Calculated properties

DFT-HSE06 predicts that C on O's site with added H near the interface of amorphous Al2O3 on amorphous In3GaZn2O8 (2.3 Å into the amorphous In3GaZn2O8 from interface 1) (remark: one site in one model; one charge is only metastable; includes a wider rearrangement of the stack; its depth differs with its charge; this method missed its lab check) has a transition level above valence band of amorphous In3GaZn2O8 (+3/+2) of 4.19 eV.

DFT-r2SCAN gives copper interstitial close to the amorphous HfO2/amorphous In3GaZn2O8 interface (defect bonded to 4 O and 1 Zn at q = +3 and to 2 O and 1 Zn at q = +1, located in amorphous In3GaZn2O8 0.5 Å from interface 2) (remark: one site in one model; one charge is only metastable; the glass itself may hold the carrier; includes a wider rearrangement of the stack) a transition level above valence band of amorphous In3GaZn2O8 (+2/+1) of 1.40 eV.